DFT results

DFT (r2SCAN) gives an O atom (bonded to 2 In and 1 Ga at 1.85 to 2.16 Å) in amorphous InGaZnO4 quenched at 3 K/ps (defect-free, quenched sample 2) (remark: such values missed their lab check; a learned potential made the glass) a quadrupole coupling C_Q of ¹⁷O of -3.81 MHz and a field-gradient asymmetry η of 0.84. r2SCAN-D4/SMD//B3LYP-D4 with no outer waters gives the formation of [Sr(C6H5O7)(H2O)5]⁻ from [Sr(H2O)9]²⁺ and C6H5O7³⁻ with release of 4 H2O in aqueous solution (ligand, in any protonation state: citrate) (remark: the same calculation in ωB97M-V/SMD missed its lab check; the method's mean absolute error on like measurements is 8.8 log units) a log10 of the binding constant at 25 °C of 11.9. rev-vdW-DF2//r2SCAN+rVV10 predicts that the reaction RuO4 → RuO4* (between the inhibitors) at a full inhibitor layer of acetylacetone (enol) (bound by Hacac → C5H7O2* + ½ H2; 3.4 per nm²) on clean (100) surface of TiN (1.78 nm² cell) (remark: not checked against measurements; the top may be a constrained point on the way into the layer) has a transition-state energy (relative to the separated reactants) of -0.27 eV. DFT (r2SCAN) predicts that the 15 non-hydroxyl O atoms (those within 4 Å of the defect) at interstitial H (charge +1; as a hydroxyl; nearest metals Zn at 2.4 Å, Zn at 2.6 Å, In at 2.6 Å, In at 2.8 Å and In at 3.0 Å) in amorphous indium-zinc oxide (1:1 In:Zn) (remark: not checked against measurements; a learned potential made the glass; without the cell's charged background, about 0.2 eV higher per unit of positive charge) has a mean initial-state O 1s binding-energy shift (relative to the same atoms without the defect) of 0.15 eV. rev-vdW-DF2 gives V_S–P_S vacancy–substitution complex, coplanar, in isolated monolayer 2H-WS2 (remark: a lower bound, as the guest's own compounds aren't counted; not checked against measurements) a formation energy when neutral (W-rich, with P from black P) of 2.41 eV and a formation energy when neutral (S-rich, with P from black P) of 4.90 eV. LAK on r2SCAN geometries predicts that an O atom (neighbours Ga at 1.82 Å (which has 3 O), Zn at 1.98 Å (4 O), Zn at 2.02 Å (5 O), Zn at 2.34 Å (5 O); 3.15 Å from the defect) at an O vacancy (charge +1; the missing O was bonded to 2 Ga and 1 Zn; nearest metals Ga at 1.8 Å, Zn at 2.2 Å, Ga at 2.9 Å, Zn at 2.9 Å and Ga at 3.2 Å) in amorphous gallium-zinc oxide (1:1 Ga:Zn) (remark: not checked against measurements; a learned potential made the glass; this form is never the stable one in HSE06) has an isotropic ¹⁷O hyperfine coupling of -46.1 MHz, a principal ¹⁷O hyperfine value (smallest in size) of -33.7 MHz, a principal ¹⁷O hyperfine value (middle in size) of -33.9 MHz and a principal ¹⁷O hyperfine value (largest in size) of -70.7 MHz. RPBE on r2SCAN geometries predicts that V-for-Ti substitution in amorphous Ti42C17N41 (mean over sites) (remark: not checked against measurements; a learned potential made the glass) has a substitution energy (against bulk V and bulk Ti) of 1.02 eV. ωB97M(2)//PBE0-D3(BJ) gives the gas-phase reaction SbH2(SH) → SbH + H2S (remark: not checked against measurements; the products need a change of spin) an activation enthalpy at 298 K (one step) of 169.9 kJ/mol. ωB97M-V/SMD//B3LYP-D4 with no outer waters gives the aqueous conversion of [Cu(OH)3(H2O)] (square planar, singlet) to [Cu(OH)3(H2O)2] (square pyramidal, singlet) (balanced by liquid water) (remark: not checked against measurements) a standard Gibbs energy change at 25 °C of 4.1 kJ/mol. a collision-limit estimate on PBE0-D3(BJ) predicts that the gas-phase reaction AuCl(PF3) → AuCl + PF3 (remark: not checked against measurements) has a log10 of an upper bound on the high-pressure rate constant in s⁻¹ (200 °C) of -7.1, a log10 of an upper bound on the high-pressure rate constant in s⁻¹ (300 °C) of -2.7 and a log10 of an upper bound on the high-pressure rate constant in s⁻¹ (400 °C) of 0.4. HSE06-D3(BJ)//r2SCAN+rVV10 with a ωB97M-V cluster correction gives the reaction PH3(g) + H* → PH2* + H2(g) (exchange with a surface group; the two bonds swap partners) at a surface Ge atom on Ge(111)-H surface (1.25 nm² cell) (remark: not checked against measurements) an activation barrier (from the adsorbed state) of 2.40 eV, a transition-state energy (relative to the separated reactants) of 2.21 eV, a reverse barrier (from the adsorbed products) of 2.59 eV and an overall barrier (largest rise from any state to a later one, desorption included) of 2.40 eV. DFT (r2SCAN) predicts that hexagonal SiC (P6_3mc) (4H polytype, in compression along [2-1-10], other stresses relaxed) (remark: not checked against measurements; in r2SCAN an instability sets in before the peak) has an ideal compressive strength (first peak of the true stress) of 151.3 GPa, an engineering compressive strain at the peak stress of 20 % and a ratio of the ideal strength to the Young's modulus of 0.301.